DFT results

| compound | system | method | remark | result |
|---|---|---|---|---|
| NH2/NH-terminated a-Si3N4 (4.3 NH2 nm⁻², 4.3 NH nm⁻²) | surface N atom (bonded to 2 H and Si, and to Zr of the adsorbate; donating 2 H bonds to N; 0.8 Å below the adsorbate-free surface's top heavy atom) beside intact adsorbed ZrCp(NMe2)3, θ = 0.86 nm⁻² | r²SCAN ΔSCF on r²SCAN+rVV10 geometries | its lab check passed, but had no case like this; one small patch, and a learned potential made the glass; the surface is metastable, as it has a lower form; partly dissociated, with a bond stretched by over 18%; a bond of the surface opens | N 1s binding energy (referenced to the vacuum level of the adsorbate-free surface, calibrated to one measured line) 402.68 eV; XPS chemical shift of N 1s from the substrate component 1.66 eV; N 1s core-level shift excluding final-state screening, relative to the same line of the substrate 1.35 eV; relaxation contribution to the N 1s chemical shift with respect to the substrate peak 0.31 eV |
| TiN(111) slab capped by a complete O plane in place of the next N plane, with one O–H bond per three capping O atoms | N atom (in C6H18HfN3; bonded to 2 C and Hf; one of 3 alike) of the adsorbed product of the step O-H* + Hf(NMe2)4 → O-Hf(NMe2)3* + HNMe2, θ = 1.08 nm⁻² | r²SCAN ΔSCF on r²SCAN+rVV10 geometries | its lab check passed, but had no case like this; an idealized termination; the product may have lower forms; the hole is probably overscreened in this small cell | N 1s core-level binding energy (CLBE, Fermi-level reference, aligned to one measured peak) 398.71 eV; XPS chemical shift of N 1s from the substrate component 1.49 eV; relaxation contribution to the N 1s chemical shift with respect to the substrate peak 2.00 eV |
| non-crystalline SiO2 carrying 4.1 OH per nm² of surface | N atom (in a molecule with no bond to the surface; bonded to H and 2 C) of intact adsorbed imidazole, θ = 0.69 nm⁻² | PBEsol ΔSCF on r²SCAN+rVV10 geometries | its lab check passed, but had no case like this; one small patch, and a learned potential made the glass; the surface is metastable, as it has a lower form | N 1s binding energy (referenced to the vacuum level of the adsorbate-free surface, calibrated to one measured line) 406.48 eV |
| amorphous Al2O3 with 7.2 OH per nm² | N atom (bonded to 2 C, and to Al of the surface) of intact adsorbed imidazole, coverage 0.90 per nm² | r²SCAN ΔSCF on r²SCAN+rVV10 geometries | one small patch, and a learned potential made the glass; the surface is metastable, as it has a lower form | N 1s binding energy (referenced to the vacuum level of the adsorbate-free surface, calibrated to one measured line) 405.48 eV |
| bare (111)-oriented iridium surface | N atom (bonded to 2 C and Zr, and to Ir of the surface; one of 3 alike) of intact adsorbed ZrCp(NMe2)3, θ = 0.98 nm⁻² | RPBE ΔSCF on r²SCAN+rVV10 geometries | its lab check passed, but had no case like this; at best metastable, as a reacted form is lower | N 1s core-level binding energy (CLBE, Fermi-level reference, aligned to one measured peak) 398.84 eV |
| bare, unpassivated (001) surface of the monoclinic polymorph of HfO2 | N atom (bonded to 2 H and C, and to Hf of the surface; donating an H bond to O) of intact adsorbed aniline, θ = 0.95 nm⁻² | r²SCAN ΔSCF on r²SCAN+rVV10 geometries | its lab check passed, but had no case like this; the surface is metastable, as it has a lower form | N 1s binding energy (referenced to the vacuum level of the adsorbate-free surface, calibrated to one measured line) 405.77 eV |
| bare Si(100) slab with p(2×2) dimer buckling | N atom (in C2H6N; bonded to 2 C, and to Si of the surface) of the adsorbed product of the step HfCp(NMe2)3 → Hf(C5H5)(NMe2)2* + NMe2*, θ = 0.85 nm⁻² | PBEsol ΔSCF on r²SCAN+rVV10 geometries | its lab check passed, but had no case like this; the product may have lower forms | N 1s binding energy (referenced to the vacuum level of the adsorbate-free surface, calibrated to one measured line) 403.22 eV |
| bare Mo(110) | N atom (in C2H6N; bonded to 2 C, and to 2 Mo of the surface) of the adsorbed product of the step Ta(NMe2)5 → Ta(NMe2)4* + NMe2*, coverage 0.89 per nm² | RPBE ΔSCF on r²SCAN+rVV10 geometries | its lab check passed, but had no case like this; the product may have lower forms | N 1s core-level binding energy (CLBE, Fermi-level reference, aligned to one measured peak) 398.62 eV |
| bare (0001)-oriented ruthenium surface | N atom (bonded to 2 H and C, and to Ru of the surface) of intact adsorbed BuNH2, θ = 0.99 nm⁻² | r²SCAN ΔSCF on r²SCAN+rVV10 geometries | its lab check passed, but had no case like this | N 1s core-level binding energy (CLBE, Fermi-level reference, aligned to one measured peak) 399.73 eV |
| monoclinic HfO2(010) sandwiched between TiN(001) electrodes with an excess of 3.7 O atoms/nm² | N atom (bonded to 5 Ti at 2.03 to 2.22 Å; in the electrode's outer plane) in a stack | LAK ΔSCF on r²SCAN geometries | atoms' shifts narrowly missed their lab check; one small model of the interface | N 1s core-electron binding energy (CEBE) from the Fermi level, with one-line calibration to experiment 396.43 eV; N 1s core-level shift relative to the mean binding energy inside the electrode -0.66 eV |
| clean (10-10)-oriented AlN surface | N atom (in C2H6N; bonded to 2 C, and to Al of the surface) of reacted SiH(NMe2)3 (split into C4H13N2Si (on Al and N) and C2H6N (on Al)), θ = 1.08 nm⁻² | HSE06 ΔSCF on r²SCAN+rVV10 geometries | its lab check passed, but had no case like this; other products may be lower | N 1s binding energy (referenced to the vacuum level of the adsorbate-free surface, calibrated to one measured line) 402.52 eV; XPS chemical shift of N 1s from the substrate component 1.40 eV |
| clean (110)-oriented NiAl surface | N atom (bonded to 2 C and Hf, and to Al of the surface; one of 2 alike) of intact adsorbed Hf(NMe2)4, θ = 1.08 nm⁻² | PBEsol ΔSCF on r²SCAN+rVV10 geometries | its lab check passed, but had no case like this | N 1s core-level binding energy (CLBE, Fermi-level reference, aligned to one measured peak) 398.34 eV |
| surface-hydroxylated anatase TiO2(001) (4.7 OH_t/nm²) | N atom (in C4H12N2Ti; bonded to 2 C and Ti) of the adsorbed product of the step O-H* + O-Ti(NMe2)3* → (O)2Ti(NMe2)2* + HNMe2 (earlier: Ti(NMe2)4 binds at O-H and loses NMe2 as HNMe2), θ = 0.78 nm⁻² | PBEsol ΔSCF on r²SCAN+rVV10 geometries | its lab check passed, but had no case like this; the real surface's full reconstruction is left out; the product may have lower forms | N 1s binding energy (referenced to the vacuum level of the adsorbate-free surface, calibrated to one measured line) 403.35 eV |
| gaseous tris(dimethylamino)silane (SiH(NMe2)3) | N atom (bonded to 2 C and Si; one of 3 alike), isolated molecule | RPBE ΔSCF on r²SCAN+rVV10 geometries | - | N 1s core ionization energy (vacuum-level reference, calibrated using one measured peak) 403.70 eV; ΔBE(N 1s) vs. gas-phase NH3 (reference N bonded to 3 H) -1.82 eV |